First-principles data

With r2SCAN, we obtain for LaZrIr [P4/nmm] (element: O) a mean binding energy of oxygen atoms in the host's interstices of 5.33 eV, a volumetric strain ΔV/V0 due to filling with O of 5.8 % and an incorporated O content x (atoms/f.u.) of 1.